When gaseous NbCl5(NHMe2) (name: pentachloro(dimethylamine)niobium) is calculated with binary-encounter-Bethe (BEB) theory on Hartree-Fock orbitals with an ωB97M-V threshold (remark: not checked against measurements), the electron collisional ionisation rate coefficient in a Maxwellian plasma with kT_e = 2 eV is 3.4e-16 m³/s, the electron collisional ionisation rate coefficient in a Maxwellian plasma with kT_e = 3 eV is 3.6e-15 m³/s, the electron collisional ionisation rate coefficient in a Maxwellian plasma with kT_e = 5 eV is 2.9e-14 m³/s and the electron collisional ionisation rate coefficient in a Maxwellian plasma with kT_e = 10 eV is 1.7e-13 m³/s.
When the band of the O-H stretch of weakly hydrogen-bonded OH bonded to two Al (the lower in wavenumber of 2 such; one mode per cell) at the reacting site before the step O-SiMe3* + ZnEt2 → O-ZnEt* + SiMe3Et (earlier: SiMe3(NMe2) binds at O-H and loses NMe2 as HNMe2) on OH-terminated α-Al2O3(0001) with 15.3 bridging OH nm⁻² (simulation cell of 1.4 nm²) is calculated with DFT (PBEsol) (remark: not checked against measurements), the IR intensity per cell with the field normal to the surface is 49 km/mol.
We ran optB86b-vdW on r2SCAN geometries on Fe diffusion by exchange with a vacancy in AlCTi2 (P63/mmc) (substituting for Al, as a complex with a vacant Al site) (remark: not checked against measurements) and found that its E_b(solute–vacancy), with E_b > 0 for attraction is 0.13 eV.
We ran HISS on B_i in quartz (silica) (P3221) (M_tot = 0 μ_B at q = +1, M_tot = 1 μ_B at q = 0, metastable state at q = +1) (remark: one charge is never the lowest (negative U); this method missed its lab check) and found that its (1+/0) level relative to the valence band maximum is 5.36 eV and its (1+/0) level's depth below the conduction band minimum is 3.62 eV.
We ran r2SCAN with semicore states on a Ga atom (bonded to 5 O at 1.85 to 2.07 Å) (the higher in coupling of 2 such) in amorphous Ga-Zn-O with Ga:Zn = 5:1 (pristine, quenched model 6) (remark: such values missed their lab check; a learned potential made the glass; the sign means little, as η is near 1) and found that its ⁷¹Ga quadrupolar coupling constant C_Q is 8.0 MHz.
When free-standing 2H-MoTe2 monolayer with Ga at the Mo site is calculated with dielectric-dependent range-separated hybrid r2SCAN (remark: such values missed their lab check), the (1+/0) level relative to the valence band maximum is 0.36 eV, the (1+/0) level's depth below the conduction band minimum is 1.55 eV, the vacuum-referenced (+1/0) charge transition level is -5.04 eV, the (0/1-) level relative to the valence band maximum is 1.05 eV, the (0/1-) level's depth below the conduction band minimum is 0.85 eV and the vacuum-referenced (0/-1) charge transition level is -4.35 eV.
We ran HSE06 ΔSCF on r2SCAN+rVV10 geometries on a Hf atom (bonded to 3 N and 5 C, and to Ge of the surface) of intact adsorbed HfCp(NMe2)3 on bare Ge(100) p(2×2) surface with tilted dimers (adsorbed at a surface density of 0.78 × 10¹⁴ per cm²) (remark: not checked against measurements; partly dissociated, with a bond stretched by over 18%; less sure, as electrons probably drifted into a level that the hole pulls down; less sure for a transition metal in a compound) and found that its shift in Hf 4f7/2 binding energy from that of Hf bound to 3 N and 5 C in tris(dimethylamido)cyclopentadienylhafnium vapour is 0.84 eV.
When one O atom captured by the Ta monovacancy in N5Ta4 (I4/m) (O at Ta vacancy, 3 Ta and 1 N neighbours, host N displaced off lattice sites, vacancy formation included, O2 gas and elemental Ta references) is calculated with DFT (r2SCAN) (remark: not checked against measurements), the E_sol (no ZPE) is 1.84 eV and the dissolution energy including zero-point vibrational energy is 1.87 eV.
When N_O in hafnium silicate (I41/amd) (M_tot = 1 μ_B at q = +2, M_tot = 0 μ_B at q = +1, metastable state at q = +1) is calculated with HISS + one-dimensional multiphonon theory with HSE06 coupling (remark: one charge is never the lowest (negative U); the same atoms are lower as another defect; such values missed their lab check badly, and real capture can be far faster), the direct nonradiative multiphonon hole capture cross section at T = 300 K, initial charge state +1 is 1.5e-19 cm².
When the reactant complex (RC) of the protolysis ScCl2F(g) + HF(g) → ScClF2(g) + HCl(g) (spin singlet) is calculated with r2SCAN-D4//ωB97X-D3(BJ) (remark: not checked against measurements), the enthalpy change from the free reactants at 298 K is -81.9 kJ mol⁻¹.
When polar orthorhombic (Pca21) HfO2 with Lu on 6.25% of the cation sites and compensating vacancies on 1.56% of the O sites ((001) film at 0% biaxial strain, one quasi-random Hf30Lu2O63 cell, lowest unconstrained path found for polarization reversal in 32 formula units) is calculated with DFT (r2SCAN) (remark: not checked against measurements; the path passes a structure below both polar states), the switching barrier E_b is 33.1 meV per formula unit.
We ran rev-vdW-DF2 on an ordered monolayer of the thiol C11H25NS (R-SH → RS* + H*, R = 11-aminoundecyl, H* on a surface anion) on bare AlN(10-10) (2.59 molecules per nm², 2 per cell) (remark: this kind of calculation missed its lab check; such tilts were far too large) and found that its mean polar angle of the tail axes w.r.t. the surface normal is 62.5 degrees.
When an added F atom (bonded to 2 Al at 1.80 to 1.97 Å with an angle of 103°; 5.1 Å into the amorphous Al2O3 from the interface) at an O vacancy with added F (charge +1; 5.1 Å into the amorphous Al2O3 from the interface) in a stack of Al2O3 on In3GaZn2O8 (both amorphous) is calculated with PBEsol ΔSCF on HSE06 geometries (remark: atoms' shifts narrowly missed their lab check; one small model of the interface), the core-level F 1s binding energy (on a scale that puts the mean O 1s line of the amorphous Al2O3 at 531 eV, calibrated to one measured line of each element) is 687.02 eV.
When gaseous AlMe2(Me-amd) (name: (N,N'-dimethylacetamidinato)dimethylaluminium) is calculated with binary-encounter-Bethe (BEB) theory on G0W0 levels//ωB97X-D3(BJ) (remark: not checked against measurements), the electron-impact total ionization cross section (TICS) at 70 eV is 25.5 Å², the electron-impact total ionization cross section (TICS) at 100 eV is 24.6 Å², the electron-impact total ionization cross section (TICS) at 200 eV is 19.2 Å², the electron-impact total ionization cross section (TICS) at 500 eV is 11.1 Å² and the electron-impact total ionization cross section (TICS) at 1000 eV is 6.72 Å².
We ran DD-r2SCAN on Al on Zr's site next to La on Zr's site in HfZrO4 (Pc) (an ordered alloy, in its lowest form at each charge) (remark: not checked against measurements) and found that its lowest principal elastic dipole moment at charge -2 and E_F = E_v (positive sign: defect expands the lattice) is 2.2 eV, its intermediate principal value of the force dipole tensor (elastic dipole, positive for dilation of the crystal) in the -2 charge state, E_F at the valence band top is 13.5 eV and its most positive principal value of the elastic dipole tensor for charge state -2, Fermi level pinned at the VBM (positive for an expansive defect) is 23.6 eV.
We ran RPBE on rescaled rev-vdW-DF2 geometries on one palladium atom incorporated on the scandium sublattice in the outermost plane of the scandium-terminated (010) face of ScSi (lattice parameters c < a < b) (remark: the same calculation in rev-vdW-DF2 missed its lab check on pure metals) and found that its energy to replace one scandium atom with palladium using the elemental solids as reservoirs is 0.66 eV and its E_seg (vs. equivalent site 4.8 Å deep, negative when this site is preferred) is -0.70 eV.